DFT results

Q: What does PBEsol give for a (10-11) film of Li3Al2 (about 11 Å thick ({411} on the underlying cubic axes), with Cd for the outermost Li)?
A: The mean distance to the nearest neighbour is 2.712 Å, the height between the outermost atoms is 10.51 Å and the distance from a replaced site to the nearest atom of the rest of the film is 2.667 Å.

Q: What does PBE give for an In3As2Sb(11-20) slab (P3m1) (slab thickness = 8.8 Å)?
A: The calculated smallest direct gap is 0.873 eV.

Task: estimate the r²SCAN result for Mg5S3Se2 (Cm).
Answer: calculated band gap 3.55 eV

Task: estimate the PBE result for the point defect Cu(Ga) in β-GaCo (on 1 of 16 sublattice sites).
Answer: substitution energy 0.53 eV

Task: estimate the HSEsol result for HfZrGeTiO8 (I-4).
Answer: calculated widest gap near the Fermi level 4.886 eV and calculated gap between filled and empty levels 4.886 eV

Q: What does LDA give for an Al2InN3(11-20) slab (P3m1) (slab thickness = 8.1 Å)?
A: The calculated band gap is 1.07 eV.

Task: estimate the PBEsol result for a RuSc3C4(100) slab (Immm) (slab thickness = 8.2 Å).
Answer: surface energy 2.31 J/m²

Experiment gives BN (hexagonal, P63/mmc) a band gap of 5.9 eV (monolayer, 298 K, approximate value).
Q: What does HSE06@PBE give for a sheet of BN (Fmm2) (4 layers)?
A: The calculated band gap is 4.93 eV.

Task: estimate the RPBE result for Ti2MnCo (P4/mmm) (remark: doubtful).
Answer: density of states within about 0.2 eV of the Fermi level 0.480 states/eV per atom and spin polarisation near the Fermi level 11.45 %

Q: What does LDA give for the point defect V(Cd)^{×} in ZnCdS2 (R3m) (28-atom host supercell) (remark: doubtful: the moment doesn't fit the electron count, so bands are partly filled on this k-mesh)?
A: The net spin moment of the cell is 0.675 μB and the largest spin moment on one atom is 0.107 μB.

Q: What does PBEsol give for 3R-InCuO2 (remark: doubtful: it includes the strain energy of another functional's geometry)?
A: The formation energy is -1.18 eV per atom.

Q: What does LDA give for a NbTa2C3(10-10) slab (P-3m1) (slab thickness = 5.4 Å)?
A: The work function is 4.53 eV.

Task: estimate the PET-OMAD-S (machine-learned potential) result for the point defect V(Ti)^{×} in WTiBSe (P-6m2) (32-atom supercell, referenced to the pure elements).
Answer: formation energy 4.31 eV

Q: What does PBE give for the point defect Sn(Al) in AlGaAs2 (P-4m2) ((001)-oriented, in-plane biaxial strain of +2%, 1 of 8 sites doped)?
A: The substitution energy is 1.56 eV.

Q: What does r²SCAN give for a MoW2GeSi5(010) slab (Cm) (slab thickness = 4.6 Å)?
A: The density of states within about 0.2 eV of the Fermi level is 0.509 states/eV per atom.

Task: estimate the LDA result for the point defect Sr(La) in YLaO3 (P-3m1) (on 1 of 6 sublattice sites).
Answer: net spin moment of the cell 1 μB and largest spin moment on one atom 0.151 μB